PBEsol on r2SCAN geometries gives the mean line of the regular Ta atoms inside the electrode in a stack of amorphous Al2O3 between TaN(001) electrodes (remark: one small model of the interface; the stack has a lower, rebuilt form) a standard deviation of the initial-state Ta 4f core-level shift across atoms of 0.25 eV.